Computed values

crystal & space group & theory & relative total energy (C2/c phase taken as zero) [meV per atom] \\
\hline
ilmenite-type lithium metatantalate & - & PBE & -3.68 \\
SiO2 & P6222 & PBE & 2.30 \\